Calculated properties

Task: estimate the rev-vdW-DF2//r2SCAN+rVV10 result for the reaction Ga* + 3 F* + TMEDA(g) → Ga vacancy + GaF3(TMEDA)(g) (TMEDA = tetramethylethylenediamine) at a top Ga atom (originally bonded to 5 F) on GaF3(01-12) at its fivefold site (2.01 nm² cell) (remark: not checked against measurements).
Answer: overall reaction energy, normalized per atom removed 1.71 eV